Calculated properties

According to r2SCAN, the (011) surface of W2RhIr5 (Amm2) (ending in RhIr over WIr) has a work function of 5.01 eV.
According to r²SCAN with HSE06 band edges, the point defect Al_Sn in cubic BaSnO₃ (Pm3̄m) (in the growth that favours it most) has a formation energy with Fermi level in mid gap of 1.55 eV.
According to HSE06, a wurtz-stannite Cu₂HgSiS₄(1 1 0) slab (outermost layer HgS, subsurface CuS, from the bulk band edges) has an electron affinity of 3.99 eV.
At the r²SCAN+U level, an orthorhombic MgV₃O₇(1 1 0) slab (Pnma) (outermost layer O, subsurface V and 2 O) shows a surface energy of 0.96 J/m2.
According to r²SCAN with HSE06 band edges, the point defect Si_N in tetragonal Hf₂ON₂ (I4/mmm) has a transition level above valence band (+2/+1) of 2.36 eV and a transition level below conduction band (+2/+1) of 0.66 eV.
At the r2SCAN level, an orthorhombic Pt₇Zn₁₂(1 0 0) slab (Pbam) (outermost layer Zn, subsurface 2 Zn and, on the other side, outermost layer Zn, subsurface 3 Zn) shows a mean surface energy of 1.20 J/m² and a mean tensile surface stress averaged over directions of 2.1 N/m.
According to r²SCAN+rVV10, rhombohedral InTaCl₆ (R3̄m) has a nearest neighbours (Ta–Cl) of 2.35 Å and a nearest neighbours (In–Cl) of 3.43 Å.
At the r2SCAN level, a disordered solid solution of Co₀.₇₄₆Cu₀.₂₅₄ (Fm3̄m) shows a mean nearest neighbour distances (Co–Co) of 2.48 Å, a mean nearest neighbour distances (Co–Cu) of 2.51 Å and a mean nearest neighbour distances (Cu–Cu) of 2.49 Å.
At the r²SCAN+rVV10 level, trigonal Mg₂SnBr₆ (P3̄1m) shows an exfoliation energy of 10.7 meV/Å², an exfoliation energy of 49 meV/atom and an exfoliation energy from a better stacking of 11.3 meV/Å².
At the HSE06 level, the (W_In–Ga_Zn) defect complex in monoclinic InGaZnO₄ (P2/m) (an ordered alloy) (remark: shallow levels aren't counted) shows a lowest stable charge of 2 e.
At the HSE06 level, Te vacancy in AgCuCdSiTe4 (I-4) shows a transition level above valence band (0/-2) of 1.10 eV and a transition level below conduction band (0/-2) of 0.07 eV.
According to r²SCAN with HSE06 band edges, the point defect Pm_Ag in trigonal AgZnAlF₆ (P3̄1c) (remark: further charges may be stable) has a zero phonon line (hole capture at charge +1) of 3.87 eV.